| compound | symmetry | system | theory | a-axis κph within one 100 nm crystallite [W/(m·K)] | grain-interior phonon thermal conductivity parallel to b at 100 nm grain size [W/(m·K)] | c-axis lattice thermal conductivity of a single 100 nm grain [W/(m·K)] |
|---|---|---|---|---|---|---|
| Gd3YO6 | R-3, no. 148 | at 300 kelvin | DFT-r2SCAN | 5.1 | 5.1 | 4.7 |
| KYO2 | R-3m, no. 166 | at 300 kelvin | DFT-r2SCAN | 8.2 | 8.2 | 3.1 |
| KFeCl3 | Pnma | at 300 K | r2SCAN+U | 0.73 | 1.6 | 0.64 |
| Nd3FeO6 | Cmc21, no. 36 | at 300 kelvin | r2SCAN+U | 2.6 | 2.3 | 3.4 |
| SrGa2S4 (strontium gallium sulfide) | Cccm, no. 66 | at 600 kelvin | DFT-r2SCAN | 2.5 | 1.0 | 0.94 |
| Ba2Bi2O2Te3 | C2/m | at 600 K | r2SCAN+rVV10 | 0.42 | 1.1 | 0.50 |
| BaMgZnS3 | Cmcm, no. 63 | at 300 kelvin | DFT-r2SCAN | 2.1 | 1.1 | 1.2 |
| Ca3YRhO6 | R-3c, no. 167 | at 300 kelvin | DFT-r2SCAN | 2.3 | 2.3 | 4.4 |
| BaSnSi2O6 | Cmcm, no. 63 | at 600 kelvin | DFT-r2SCAN | 1.8 | 1.1 | 2.5 |
| BaSrMgSi2O7 | P21 | at 600 K | DFT-r2SCAN | 1.0 | 1.7 | 1.8 |
| gamma′-gallium monoselenide | - | at 300 kelvin | r2SCAN+rVV10 | 10 | 10 | 0.76 |
| TlSmTe2 | R-3m, no. 166 | at 300 kelvin | r2SCAN+rVV10 | 1.1 | 1.1 | 0.77 |